DFT results

Q: What does r²SCAN+rVV10 give for the (010) surface of Ga3NP2 (Imm2) (10.9 Å film)?
A: The CBM depth below vacuum is 4.74 eV.